Simulation summary

HSE06 hybrid DFT gives KRb3Sr4As4 (I4mm) an atomic volume of 39 Å3/atom. PBEsol+D3(BJ) gives Be6S5O (P31m) (+1.6% biaxial strain in the (0001) plane, other dimensions held) a computed E<sub>g</sub> of 3.3 eV. r²SCAN+D3(BJ) gives Al<sub>6</sub>WO<sub>12</sub> (aluminum tungsten oxide) (No. 148) a harmonic mean of the directional hole effective masses of 1.012 m_e. PET-OMAD-S (machine-learned potential) gives the Ti-Ag-In compound TiAg<sub>2</sub>In (No. 99) a lowest zone-center optical phonon frequency (negative if imaginary) of 81.31 cm⁻¹.